Computed values

Task: estimate the PET-OMat-S (machine-learned potential) result for ZrFeNiPd3 (#160).
Answer: max. Γ phonon freq. (computed cell) 346.0 cm⁻¹

Q: What does rigid-ion Morse (force field) give for Mg4SnGeO8 (#8)?
A: The max. Γ phonon freq. (computed cell) is 808.0 cm⁻¹.

Task: estimate the MACE-MPA-0 (machine-learned potential) result for Rb2Tl3AgO2S (#25).
Answer: max. Γ phonon freq. (computed cell) 497.6 cm⁻¹

Task: estimate the rigid-ion Morse (force field) result for Zn4SiGe3O12 (Cm).
Answer: max. Γ phonon freq. (computed cell) 1063 cm⁻¹

Task: estimate the PET-OMat-S (machine-learned potential) result for Ag3AuGeSb3 (#123).
Answer: max. Γ phonon freq. (computed cell) 139.4 cm⁻¹

Task: estimate the rigid-ion Morse (force field) result for BaSrCa2Zr2Ti2O12 (#160).
Answer: max. Γ phonon freq. (computed cell) 1005 cm⁻¹

Q: What does r2SCAN+rVV10 give for W2Sn2Te3S5 (#1)?
A: The max. Γ phonon freq. (computed cell) is 367.4 cm⁻¹, the VRH Poisson's ratio is 0.337, the aggregate compressional wave velocity V_P is 2.643 km s⁻¹, the polycrystalline shear wave velocity is 1.312 km s⁻¹ and the θ_D from the mean sound velocity is 150.8 K.

Task: estimate the rVV10 result for rock-salt lanthanum monoarsenide.
Answer: max. Γ phonon freq. (computed cell) 148.6 cm⁻¹